## Cu3NiCo4 [R-3m, No. 166]
GGA-PBEsol results
magnetic moment: 0.90 μB per atom

## RuPbO3 [Pnma, No. 62], P = 6 GPa
HSE06 results
magnetic moment: 0.40 μB per atom

## VPt3S8 [C2/m]
HSE06 results
magnetic moment: 0.12 μB per atom

## Au2Pt9Mn [P4/mmm, No. 123], under biaxial strain of +1.5% in the (100) plane
OFR2 results
magnetic moment: 0.39 μB per atom

## IrFeMn4Ta2 [Pm, No. 6]
HSE06 results
remark: not the ground state
magnetic moment: 1.77 μB per atom

## Na2FeSnSe4 [I-4]
r²SCAN results
remark: not the ground state
magnetic moment: 0.00 μB per atom

## CrTi2CN2 [Fmm2, No. 42], P = 8 GPa
r²SCAN results
magnetic moment: 0.00 μB per atom

## CrTaTi4C4 [P3m1, No. 156]
GAM results
magnetic moment: 0.19 μB per atom

## iron platinum [R-3m, No. 166]
GGA-PBEsol results
magnetic moment: 1.55 μB per atom
experiment: FePt (L1_0, P4/mmm): saturation moment per atom 1.7 μB (approximate value, magnetometry)

## Pt3Fe [I4/mmm, No. 139], +1.5% (001) biaxial strain, out-of-plane dimension fixed
GGA-PBEsol results
magnetic moment: 0.96 μB per atom
experiment: unstrained Pt3Fe (disordered fcc, Fm-3m): saturation moment per atom 1 μB (disordered by cold working, low temperature)

## Ta2TiWCo8 [P-4m2], at 8 GPa
LDA results
magnetic moment: 0.00 μB per atom

## In4Al8Fe9 [P1, No. 1], under biaxial strain of +0.75% in the (100) plane
r²SCAN results
magnetic moment: 0.91 μB per atom